Simulation summary

compound, space group, case, method, result
Mo2NbSe8W, Cm, -, r²SCAN+rVV10, unit cell dimension a 26.57 angstrom; unit-cell edge length b 3.348 angstrom; lattice constant c 5.798 angstrom
La5OSi3, P6_3/mcm, "F replacing O (F_O), 1 out of 4", r2SCAN, unit cell dimension a 8.957 angstrom; lattice constant c 6.729 angstrom; average distance from the dopant site to its 6 nearest neighbors 2.777 angstrom; volume change per atom 0.319 %
Y6In2CO, Fm-3m, "B substituting for O, 1 in 4", r2SCAN, unit cell dimension a 9.759 angstrom; average distance from the dopant site to its 6 nearest neighbors 2.467 angstrom; volume change per atom 2.435 %
Rb2SrZn2S4, C2/m, -, r2SCAN, unit cell dimension a 15.80 angstrom; unit-cell edge length b 4.072 angstrom; lattice constant c 7.990 angstrom; crystal density 3.587 g/cc; ⟨dNN⟩ 2.621 angstrom; conventional unit-cell parameter β 111.2 deg
Au6Cu5, Immm, "Cd replacing Au (Cd_Au) (next to 5 Au and 6 Cu), 1 out of 18", r2SCAN, unit cell dimension a 4.017 angstrom; unit-cell edge length b 6.975 angstrom; lattice constant c 12.08 angstrom; average distance from the dopant site to its 11 nearest neighbors 2.822 angstrom; volume change per atom 0.395 %
Cd2S5SeZn4, Cm, -, r2SCAN, unit cell dimension a 6.808 angstrom; unit-cell edge length b 3.931 angstrom; lattice constant c 19.77 angstrom
YSc5P6, C2/m, -, r2SCAN, unit cell dimension a 6.598 angstrom; unit-cell edge length b 11.43 angstrom; lattice constant c 6.601 angstrom; crystal density 3.535 g/cc; ⟨dNN⟩ 2.657 angstrom; conventional unit-cell parameter β 109.5 deg
Ca2InIr2Sn3, Cm, -, r2SCAN, unit cell dimension a 10.79 angstrom; unit-cell edge length b 4.362 angstrom; lattice constant c 7.574 angstrom